Simulation summary

| Formula | Space group | System | Functional | Remark | Result |
|---|---|---|---|---|---|
| Cl transfer to the surface (SiCl4* → SiCl3* + Cl*) on the Si-terminated (112) slab of tetragonal WSi2 with a preadsorbed O layer of 12.1 atoms nm⁻² | - | surface cell area 1.24 nm² | optB88-vdW//rev-vdW-DF2 | the same calculation in rev-vdW-DF2 missed its lab check on clean surfaces' barriers; the surface itself rearranges; the barrier may be too high, as the path starts above the reactants' lowest state; the layer rearranges into a higher form than its reference, and a lower one may exist; may include a further rebuilding of the surface; the barrier may be too low, as DFT didn't follow the whole path | energy barrier for the surface reaction from the adsorbed initial state 1.97 eV |
| a-In–Ga–Zn–O with cation ratio In:Ga:Zn = 1:4:1 | - | O atom (bonded to 1 In, 1 Ga and 1 Zn; to 1 In, 2 Ga and 1 Zn without the defect; 3.85 Å from the defect) at interstitial H (charge -1; as a hydroxyl; nearest metals Ga at 2.5 Å, In at 2.7 Å, In at 2.8 Å, In at 3.2 Å and Ga at 3.2 Å) | HSE06 on r2SCAN geometries | such values missed their lab check; a learned potential made the glass; metals trap two of the electrons, and in HSE06 such forms are almost never as stable as charge +1; the sign means little, as η is near 1 | NQCC C_Q for ¹⁷O 4.98 MHz |
| (101) surface of α-cristobalite SiO2 with 4.9 Q³ silanols/nm² | - | gain peak (mostly the O-H stretch of hydrogen-bonded OH bonded to Si) in the infrared difference spectrum (after less before, reacting groups only, field normal to the surface, 20 cm-1 line width) of the step O-H* + Hf(NEt2)4 → O-Hf(NEt2)3* + HNEt2, cell area 1.6 nm² | r2SCAN+rVV10 | not checked against measurements; the product may have lower forms | increase in infrared intensity per cell (equivalent single line of the same height) 590 km/mol |
| Al(CH3CH(CH2)CH3)3 adsorbed on Al-terminated RuAl(100) precovered with 1.9 (EtCp) per nm² | - | surface cell area 1.61 nm² | RPBE//rev-vdW-DF2 | the same calculation in rev-vdW-DF2 missed its lab check on clean surfaces; the layer rearranges into a lower form than its reference; it binds differently on the clean surface | shift in adsorption energy vs. the clean surface (positive if weaker) 0.46 eV |
| zinc blende SiGe | - | nickel-on-silicon substitution, an ordered alloy, charge -2, spin 1, about C3v symmetry, nucleus: Si with 4 Ge at 2.40 to 2.41 Å, 3.87 Å from the atom with the most spin, mean of 6 alike | HSE | the isotropic part lacks core polarization | ²⁹Si isotropic hf coupling (A_xx + A_yy + A_zz)/3 -13.5 MHz; anisotropic part b of the silicon-29 hyperfine interaction (where A∥ = a + 2b) -1.29 MHz |
| an intermediate of the gas-phase protolysis Ru(CH3)Cp(CO)2 + CH3OH → Ru(CH3O)Cp(CO)2 + CH4 | - | singlet, in which the incoming O or N is bound to a CO's carbon | ωB97M-V//ωB97X-D3(BJ) | not checked against measurements | ΔH(298 K) relative to separated reactants 41.5 kJ mol⁻¹ |
| TS2 for H3O⁺-promoted hydrolytic cleavage of the In–P bond of In(OH)2(H2O)–PH2, a cluster model of InP, in water | - | no further explicit waters, etchant at 1 mol/L, hydrolysis; at this point: In-P breaks | B3LYP-D4/C-PCM | - | d(In–P) for the bond to the leaving group 3.782 Å; magnitude of the imaginary wavenumber 93 cm⁻¹ |
| Si2CN4 | Aea2, orthorhombic | yttrium-on-silicon substitution, μ_Y = -5.13 eV and μ_Si = -2.98 eV, referenced to the elements | r2SCAN with HSE06 band edges + a polaron self-interaction correction | the host itself is unstable; the chemical potentials are unsure; not converged with the cell's size; not checked against measurements | E_f(q = 0, E_F = E_VBM) 3.66 eV |
| the reaction H2* + Cl* → HCl* + H* on Si-terminated IrSi(011) (axes b < a < c) precovered with 8.9 Cl per nm² | - | 1.57 nm² cell | RPBE//rev-vdW-DF2 | it binds differently on the clean surface | coverage-induced shift of the transition-state energy from its clean-surface value, both relative to the gas phase 1.43 eV |
| In-Ga-O in the amorphous phase (In:Ga at. ratio 2:1) | - | In atom (with a share of the trapped electrons; neighbours O at 2.15, 2.26 and 2.31 Å; nearest metal Ga at 2.86 Å; 1.5 Å from the defect) at an O vacancy (charge 0; the missing O was bonded to 1 In and 2 Ga; nearest metals In at 1.5 Å, Ga at 1.9 Å, In at 3.2 Å, Ga at 3.2 Å and Ga at 3.4 Å) | LAK on r2SCAN geometries | such values missed their lab check, which had only other elements; a learned potential made the glass; includes a lasting rearrangement of the glass; the sign means little, as η is near 1 | ¹¹⁵In nuclear quadrupole coupling constant (C_Q) 371 MHz; EFG asymmetry parameter η 0.90 |
| fluorinated wurtzite ZnO(0001), with 5.6 bridging F per nm² | - | etch step *ZnF + HF(g) → *ZnF-F + H (on 1 O), where F is shared with Zn and Zn (HF splitting its H-F bond), at a site with one Zn that starts bonded to O at 1.93, O at 1.93, O at 1.94 and F at 2.07 Å, 1.08 nm² cell | HSE06-D3(BJ)//r2SCAN+rVV10 | not checked against measurements; a barrierless path may exist; the polar slab has an unscreened field | activation energy from the adsorbed state 1.34 eV; TS energy relative to isolated reactants 0.39 eV; activation energy of the reverse reaction 0.51 eV |
| WSe2 (6 layers, AbA CaC AbA CaC AbA BcB) | - | anion positions in capital letters, lowest atomic plane first | r2SCAN+rVV10 | - | lattice parameter fixed to that of the isolated monolayer 3.303 Å; electrostatic potential jump from the vacuum below to the vacuum above -49.2 mV; 2D electric polarization along the upward surface normal -0.436 pC/m |
| a-In–Ga–Zn–O with cation ratio In:Ga:Zn = 4:1:1 | - | In atom (bonded to 5 O at 2.08 to 2.30 Å), defect-free, melt-quenched sample 6 | LAK on r2SCAN geometries | such values missed their lab check, which had only other elements; a learned potential made the glass | ¹¹⁵In nuclear quadrupole coupling constant (C_Q) 211 MHz |
| reaction Cu(dmap)2* → Cu(dmap)* + dmap* on Al-terminated θ-CuAl2(001) precovered with 16.4 H per nm² | - | 1.83 nm² cell, dmap: 1-dimethylamino-2-propoxide | optB88-vdW//rev-vdW-DF2 | the same calculation in rev-vdW-DF2 missed its lab check on clean surfaces' barriers; the surface itself rearranges; the layer rearranges into a higher form than its reference, and a lower one may exist; may include a further rebuilding of the surface; the top lies below the separated reactants or products | transition-state energy relative to the gas-phase reactant -3.71 eV |
| 4-layer stack of MoSi2N4 in AbBcBbA CaAbAaC AbBcBbA BcCaCcB stacking | - | anion positions in capital letters, lowest atomic plane first | rev-vdW-DF2 with spin-orbit coupling | not checked against measurements | contribution of layer 1 from the bottom to the conduction band minimum 0.00 %; contribution of layer 2 from the bottom to the conduction band minimum 0.00 %; contribution of layer 3 from the bottom to the conduction band minimum 0.00 %; contribution of layer 4 from the bottom to the conduction band minimum 100 % |
| dangling bond of Si3≡Si• type near the Si(001)/Al2O3 interface | - | 0.5 Å into the Si from interface 2, the lower (001) face of Si against Al2O3, total charge 0, reaction: Si• + NH3 → Si-NH2 + H | RPBE | one path at one site in one model; the bonds that change differ from those named; the end is hardly a minimum; the products have a lower arrangement; not checked against measurements | energy change from the isolated neutral dangling bond and gaseous NH3 to the final state 1.26 eV |